Computed values

According to r2SCAN, Te_Se in Mg2SSe in P-4m2, No. 115 (substitution level 1/8) has a unit-cell edge length a of 4.123 Å, a unit cell dimension c of 5.815 Å, an average distance from the impurity site to the 4 nearest atoms of 2.724 Å and a relative change in volume per atom of 1.628 %.

According to LDA, a θ-CuGa2(001) slab in P4/mmm, No. 123 (5.8 Å thick film) has an electron work function of 4.71 eV.

At the PBE+D3(BJ) level, a neutral La vacancy in La2BiO2 in I4/mmm (25-atom cell, from the pure elements) (remark: doubtful: it includes the strain energy of another functional's geometry) shows an energy of formation of 7.87 eV.

At the PBE+D3(BJ) level, copper dialuminide (CuAl2) in I4/mmm, No. 139 shows a density of states within about 0.4 eV of the Fermi energy of 0.352 states/eV per atom.

According to PBE, a Hf4ZrN5(010) slab in Immm, No. 71 (9.1 Å thick film) has an E_surf of 1.52 J/m^2.

According to PBEsol, Li2Nb2N3F3 in C2, No. 5 has an electron effective mass of 1.47 m₀.

Experiment gives Bi (phase not stated) a mean surface energy of 0.55 J/m² (523 K). At the PET-OMAD-S (machine-learned potential) level, a rhombohedral elemental bismuth(0001) slab in R-3m, No. 166 (15.5 Å thick film) shows an E_surf of 0.28 J/m^2.

According to PBE, Hf2MoSiC4 in P3m1, No. 156 has a density of states within about 0.4 eV of the Fermi energy of 0.523 states/eV per atom.

At the PW91 level, the (11-20) surface of lutetium(III) fluoride (LuF3) in P-3m1, No. 164 (3.9 Å thick film) shows an ionization energy of 9.07 eV.

At the PBE level, PdPtGe2 in Pmc2_1, No. 26 shows a density of states within about 0.4 eV of the Fermi energy of 0.281 states/eV per atom.

At the r2SCAN level, Al_Ge (next to 6 Co and 3 Ti) in Ti3Co3Ge2Si in P3, No. 143 (substitution level 1/6) shows a ΔE_sub of 0.33 eV.

At the SevenNet-0 (machine-learned potential) level, the (0001) surface of C40 TaSi2 in P6422 (8.8 Å film) shows an E_surf of 1.54 J/m^2.

According to r2SCAN, a Zr3TiN2(010) slab in Amm2, No. 38 (3.8 Å thick film) has an electron work function of 3.50 eV.

According to PET-OMat-S+D3(BJ) (machine-learned potential), Sn2GeSiC2N8 in Pm, No. 6 has a formation enthalpy of 0.23 eV atom⁻¹.

According to HSE06, a Cd3S2Se(11-20) slab in P3m1, No. 156 (8.5 Å thick film) has a computed VBM–CBM gap of 2.49 eV.

According to PBEsol, Te_Cl in CsRbCl2 in P4/mmm, No. 123 (substitution level 1/16) has a unit-cell edge length a of 5.684 Å, a unit cell dimension c of 4.049 Å, an average distance from the impurity site to the 8 nearest atoms of 3.619 Å and a relative change in volume per atom of 2.864 %.